1. ordered In0.5Ga0.5P0.75As0.25 [Amm2]: r2SCAN a-axis length 4.047 Å, b 8.064 Å, unit cell dimension c 11.54 Å
2. ordered Zn0.5Cd0.5As4 [P-1]: MACE-MPA-0 (machine-learned potential) Debye temperature ΘD from the average sound velocity 208.4 K
3. β1-trinickel silicide, Rh-on-Si substitution, 1 in 8: PBEsol a-axis length 3.476 Å, avg. dopant–NN distance (12 neighbors) 2.497 Å, volume change per atom 1.260 %
4. ordered Hg0.5Zn0.5O(110) surface [I-42d], 5.3 Å film: r2SCAN specific surface energy 0.55 J/m²
5. MgCd2S2Se [Cm]: r2SCAN-L volume per atom 25.6 Å^3/atom
6. Hg2Zn3Se2STe2 [Cm]: HSE06 volume per atom 27.0 Å^3/atom
7. BaNbRhAs2 [I-4m2], (100) surface, 6.1 Å film: WC (remark: doubtful: it includes the strain energy of another functional's geometry) specific surface energy 1.38 J/m²
8. ordered Sn0.25Ge0.75 [R-3m], Al-on-Sn substitution, 1 in 8: MACE-MPA-0 (machine-learned potential) substitution energy -0.07 eV
9. Ca3PbH2(110) surface [Cmcm], 6.9 Å film: PBEsol specific surface energy 0.82 J/m²
10. Sr2MgRh4As3 [C222], Al substituting for As (4-fold site), 1 in 9: HSE06 DOS near EF (about ±0.4 eV) 0.357 states/eV per atom
11. ScNi2Zn10 [P-1], Ag-on-Ni substitution, 1 in 4: r2SCAN a-axis length 5.043 Å, b 6.596 Å, unit cell dimension c 6.596 Å, avg. dopant–NN distance (10 neighbors) 2.616 Å, volume change per atom 2.649 %
12. Pd4SeS3 [P-1]: r2SCAN volumetric mass density 6.925 g cm⁻³, mean nearest-neighbour distance 2.350 Å, a-axis length 6.510 Å, b 6.593 Å, unit cell dimension c 6.715 Å, mean separation ⟨d⟩ between selenium and its 4 closest neighbors 2.457 Å
13. HfZr2Ru3 [P4/mmm], W-on-Hf substitution, 1 in 4: r2SCAN-L DOS near EF (about ±0.4 eV) 0.564 states/eV per atom
14. Mo2SSe2Te [C2/m], sheet, 2 layers: HSE06+D3 EA 4.41 eV
15. Ta5Ru6Ni [Immm], neutral Ni-on-Ru antisite (next to 1 Ni, 5 Ru and 7 Ta), 24-atom cell: r2SCAN DOS near EF (about ±0.4 eV) 0.596 states/eV per atom
16. SmB2C2 [P4/mbm]: PBEsol DOS near EF (about ±0.2 eV) 1.462 states/eV per atom, spin polarization P close to the Fermi level 94.10 %, largest single-site spin moment (m_max) 5.377 μB
17. ordered NaCl0.8Br0.2(010) surface [C2/m], 4.0 Å film: HSE06 computed band-gap energy 5.47 eV
18. NiAlNO(100) surface [P4/nmm], 3.5 Å film: r2SCAN EA 4.35 eV
19. TiMo2RuN4 [P-3m1], F-on-N substitution (next to 3 Mo and 3 Ru), 1 in 16: r2SCAN+rVV10 DOS near EF (about ±0.4 eV) 0.518 states/eV per atom
20. Ag4TiSe4 [I-42m]: HSE06 computed widest DOS gap near the Fermi level EF 1.882 eV, computed electronic gap between occupied and empty levels 1.882 eV
21. Ni3ZnC [Pm-3m], Li substituting for Zn, 1 in 8: PBEsol DOS near EF (about ±0.4 eV) 0.615 states/eV per atom
22. Ti3V3Pt2 [R32]: r2SCAN-L DOS near EF (about ±0.4 eV) 0.904 states/eV per atom
23. TiW2Mn, (110) slab, about 9 Å thick, with Nb for the outermost Ti: r2SCAN (remark: doubtful) workfunction 4.76 eV
24. LaRhPdSi2 [I-4m2]: r2SCAN+SOC DOS near EF (about ±0.4 eV) 0.689 states/eV per atom